First-principles data

When orthorhombic Sn4As3S (#65) is calculated with r2SCAN meta-GGA (remark: doubtful: the cell's symmetry or starting geometry may have kept it from a lower structure), the D(E) averaged from about 0.4 eV below to about 0.4 eV above EF is 0.397 states/eV per atom.

We ran r²SCAN+rVV10 on cubic Mg4As3 (#220) and found that its D(E) averaged from about 0.4 eV below to about 0.4 eV above EF is 0.489 states/eV per atom.

We ran DFT-LDA on a Ga substitutional on In in triclinic Mg3In2Sn3 (#2) (sublattice concentration 1/8) and found that its D(E) averaged from about 0.4 eV below to about 0.4 eV above EF is 0.403 states/eV per atom.

When tetragonal LaRhPF (#129) is calculated with r2SCAN meta-GGA, the D(E) averaged from about 0.4 eV below to about 0.4 eV above EF is 0.463 states/eV per atom.

We ran DFT (PBEsol) on rhombohedral TiBiAl2O6 (#146) and found that its D(E) averaged from about 0.4 eV below to about 0.4 eV above EF is 0.377 states/eV per atom, its spin polarisation near the Fermi level is 92.57 % and its maximum spin magnetic moment on a single atom is 0.705 μ_B.

We ran r²SCAN+rVV10 on hcp Fe (#194) and found that its D(E) averaged from about 0.4 eV below to about 0.4 eV above EF is 1.202 states/eV per atom.

We ran DFT (PBEsol) on Zn substituting for Al in BaCaCuAl (R3m) (1 in 7) and found that its D(E) averaged from about 0.4 eV below to about 0.4 eV above EF is 0.906 states/eV per atom.

We ran DFT-LDA on a neutral As vacancy (site 2 of 2) in Ga4NAs3 (Amm2) (32-atom cell) and found that its D(E) averaged from about 0.4 eV below to about 0.4 eV above EF is 0.110 states/eV per atom.